formula, symmetry, functional, remark, energy of mixing from MoPt3 and NbPt3 in the P63/mmc structure [meV/atom]
Pt6MoNb, "P-6m2, hexagonal", rSCAN, doubtful: it includes the strain energy of another functional's geometry, -2.170